Task: estimate the HSE06 on r²SCAN geometries result for an In atom (neighbours O at 2.16, 2.17, 2.19, 2.20, 2.29 and 2.33 Å; nearest metal Zn at 3.04 Å; 5.35 Å from the defect) at an O vacancy (charge +1; the missing O was bonded to 2 In and 1 Zn; nearest metals In at 1.9 Å, In at 1.9 Å, Zn at 2.9 Å, Zn at 3.4 Å and Ga at 3.6 Å) in a-InGaZnO4 (remark: a learned potential made the glass; this form is never the stable one in HSE06).
Answer: net s spin on the atom (in its PAW sphere) 0.001 electrons, net p spin on the atom (in its PAW sphere) 0.000 electrons and net d spin on the atom (in its PAW sphere) 0.000 electrons